First-principles data

compound & space group & case & functional & remark & result \\
\hline
PdZn$_{5}$ (010) surface & Cmmm, orthorhombic & 11.5 Å film & AM05 & doubtful: it includes the strain energy of another functional's geometry & surface energy 1.83 J/m2 \\
BIr$_{6}$Ti$_{2}$ & Fm$\bar{3}$m, cubic & neutral B vacancy, 36-atom cell, from the pure elements & LDA & doubtful: it includes the strain energy of another functional's geometry & formation energy 0.49 eV \\
Ag$_{2}$ClF$_{2}$ (001) surface & Fddd, orthorhombic & 4.7 Å film & r²SCAN & - & surface energy 0.31 J/m2 \\
Ni$_{5}$Pt$_{2}$ (001) surface & C2/m, monoclinic & 11.3 Å film & HSE & - & theoretical band gap 0.00 eV \\
In$_{4}$S$_{2}$Se$_{3}$ & C2/m, monoclinic & Si atom occupying an In lattice site (next to 3 S and 3 Se), 1 in 12 & HSEsol & - & density of states within about 0.4 eV of the Fermi level 0.179 states/eV per atom \\
BaGaLiP$_{2}$ (100) surface & C2/m, monoclinic & 10.8 Å film & HISS+SOC & - & ionization potential 3.88 eV \\
Pd$_{2}$TaZn & - & (110)-oriented film, about 8 Å thick, with Co for the outermost Pd & r²SCAN & doubtful & work function 4.49 eV \\
Mo$_{8}$TaW$_{2}$ (110) surface & C2/m, monoclinic & 4.1 Å film & r²SCAN & - & work function 4.10 eV \\
PtGeS & Pca21 & (100) surface, 11.7 Å film & HSE & - & ionization potential 5.17 eV \\
Co$_{5}$RuTaTi & Pmm2, orthorhombic & neutral Co vacancy (site 5 of 5), 32-atom cell, from the pure elements & GGA-PBEsol & doubtful: the cells may be in different spin or electronic states, so their differences needn't come from the stated change & formation energy 2.33 eV \\
KN$_{2}$V & I4$_{1}$/amd, tetragonal & - & HSE & - & volume 17.1 Å³/atom \\
GaGeN$_{2}$Ti$_{4}$ & P$\bar{6}$m2, hexagonal & Sn atom occupying a Ga lattice site, 1 in 4 & rev-vdW-DF2 & doubtful: it includes the strain energy of another functional's geometry & substitution energy 0.38 eV \\
GeIr$_{2}$LaSn & Cmme, orthorhombic & Pt atom occupying an Ir lattice site (5-fold site), 1 in 12 & MACE-MPA-0 (machine-learned potential) & - & substitution energy -0.66 eV \\
BaLa$_{4}$ & I4/mmm, tetragonal & neutral interstitial Ba, 25-atom cell & r²SCAN & - & density of states within about 0.4 eV of the Fermi level 1.374 states/eV per atom \\
C$_{6}$Ge$_{2}$Si$_{5}$Sn$_{3}$ & P1, triclinic & Sb atom occupying a Si lattice site (site 5 of 5), 1 in 10 & LDA & doubtful: the cells may differ in a second way, such as a distortion that only some of them made, so their differences needn't come from the stated change & density of states within about 0.4 eV of the Fermi level 0.146 states/eV per atom \\
AsBiHg (11$\bar{2}$0) surface & P3m1, trigonal & 6.1 Å film & HISS+SOC & doubtful: this k-mesh is coarse for a metal & ionization potential 4.72 eV \\
Bi$_{4}$Cs$_{4}$La$_{4}$SSe & Cmmm, orthorhombic & - & PET-OMat-S (machine-learned potential) & - & volume 45.7 Å³/atom \\
PdPtTe$_{4}$ (110) surface & C2/m, monoclinic & 11.9 Å film & HISS & doubtful: it includes the strain energy of another functional's geometry & surface energy 0.63 J/m2 \\
NiPd$_{2}$Sn$_{4}$ & R$\bar{3}$m, rhombohedral & Ga atom occupying a Sn lattice site (7-fold site), 1 in 16 & GGA-PBEsol & - & substitution energy -0.16 eV \\
AlAu$_{4}$MgSc$_{2}$ & R$\bar{3}$m, rhombohedral & - & r²SCAN+D3(BJ)-ATM & - & density of states within about 0.4 eV of the Fermi level 0.431 states/eV per atom \\
HLiTe (110) surface & Pmc2$_{1}$, orthorhombic & 7.4 Å film & HSE & - & theoretical smallest direct gap 3.705 eV \\
Ag$_{6}$CaY$_{2}$ (10$\bar{1}$0) surface & P6/mmm, hexagonal & 7.0 Å film & r²SCAN & - & work function 3.79 eV \\
AlLa$_{3}$N & R$\bar{3}$m, rhombohedral & - & r²SCAN & - & lattice constant a 7.214 Å; lattice constant c 8.827 Å \\
Cu$_{2}$MgS$_{2}$SiTe$_{2}$ & Fmm2, orthorhombic & - & GGA-PBEsol & - & elastic Debye temperature 267.0 K; hole mass (harmonic mean over directions) 0.433 m_e \\
Cd2SSe & I-42d & - & r²SCAN & - & shear modulus (Hill average) 16.10 GPa; Young's modulus (Hill average) 44.10 GPa; elastic constant C11 68.23 GPa; elastic constant C12 50.47 GPa; elastic constant C13 50.56 GPa; elastic constant C33 68.20 GPa \\
AlLaMgPd$_{2}$ (100) surface & P4/nmm, tetragonal & 12.8 Å film & LDA & - & work function 3.71 eV \\
Bi$_{3}$SSbTe$_{5}$ & Cm, monoclinic & neutral Te vacancy (site 3 of 5), 30-atom cell, from the pure elements & LDA & - & formation energy 1.60 eV \\
Co$_{4}$FeGe & - & (100)-oriented film, about 15 Å thick (on the ordered crystal's own axes) & r²SCAN & - & density of states within about 0.2 eV of the Fermi level 0.845 states/eV per atom; spin polarisation near the Fermi level -62.69 %; largest spin moment on one atom 2.850 μB \\
MnNiPd$_{6}$ & P4/mmm, tetragonal & Cu atom occupying a Ni lattice site, 1 in 4 & GGA-PBEsol & - & density of states within about 0.4 eV of the Fermi level 1.238 states/eV per atom; spin polarisation near the Fermi level -13.74 %; largest spin moment on one atom 3.896 μB \\
TaMo3W4B4 & Amm2 & - & HSE12s+SOC & doubtful: it includes the strain energy of another functional's geometry & energy of mixing from TaWB and MoWB in the P4/mbm structure -1.280 meV/atom \\
SeTeU & Pnma, orthorhombic & neutral U vacancy, 24-atom cell, from the pure elements & LDA & doubtful: it includes the strain energy of another functional's geometry & formation energy 2.05 eV \\
AuLuSi & P$\bar{6}$m2, hexagonal & - & GGA-PBEsol & doubtful & density of states within about 0.4 eV of the Fermi level 0.260 states/eV per atom \\